{"compound": "CuNi2Sn", "space_group": "Fm-3m", "method": "LDA (VWN)", "electronic DOS in a window of about ±0.2 eV centered on the Fermi energy [states/eV per atom]": 0.528, "average vF [10⁵ m/s]": 6.368}
{"compound": "aluminum silicide (AlSi₃)", "space_group": "#187", "method": "GGA-PBE", "electronic DOS in a window of about ±0.2 eV centered on the Fermi energy [states/eV per atom]": 0.387}